According to rev-vdW-DF2, orthorhombic silicon(IV) sulfide has an energy relative to the I-42d structure of 7.18 meV/atom. According to DFT-r2SCAN, Hg2SSe [No. 115] has an energy relative to the I-42d structure of 3.07 meV/atom.